Computed values

## Mn2Fe7Co (space group P1)
DFT (PBEsol) results
ΔEf: 0.04 eV per atom